Simulation summary

HSE06 run on Cs2KAlCl6 (Fm-3m) finished: calculated band gap = 6.1 eV
HSE06 run on LiCo2Si (Fm-3m, #225) (remark: without LO-TO splitting) finished: top optical phonon = 565 cm-1
PBEsol run on Sc4S3O4 (Amm2, #38) finished: highest zone-centre vibration of the computed cell = 596.0 cm⁻¹
PET-OMat-S (machine-learned potential) run on VWTaO6 (P42nm, #102) (remark: not the ground state) finished: shear modulus (Hill average) = 84.07 GPa, Young's modulus (Hill average) = 217.1 GPa, elastic constant C11 = 225.8 GPa, elastic constant C12 = 141.8 GPa, elastic constant C13 = 133.2 GPa, elastic constant C33 = 304.9 GPa
PET-OMAD-S (machine-learned potential) run on Ta3NbC2 (Pm, #6) (remark: without LO-TO splitting) finished: top optical phonon = 695 cm-1
SCAN run on L12 ZrRh3, biaxially strained by +3.6% in the (111) plane finished: density of states within about 0.2 eV of the Fermi level = 0.881 states/eV per atom, mean Fermi velocity = 4.325 10⁵ m/s, energy relative to the unstrained cell = 53.66 meV/atom, mean in-plane stress, positive in tension = 14.67 GPa
r2SCAN run on ZrTi3Si4 (Cm, #8), +1% uniaxial strain parallel to [100] (remark: without LO-TO splitting) finished: top optical phonon = 467 cm-1
HSE03 run on ZrTiNi (P4/nmm, #129) finished: calculated band gap = 0.0 eV